Al3Au4Sr2Ge in P-4m2, As_Ge, on 1 of 4 sublattice sites / AM05 (remark: doubtful: it includes the strain energy of another functional's geometry) / substitution energy: 0.0 eV
PdPt4Fe5 in P2/m, Al_Fe (next to 4 Fe, 2 Pd and 6 Pt), on 1 of 20 sublattice sites / PBEsol (remark: doubtful) / substitution energy: -1.7 eV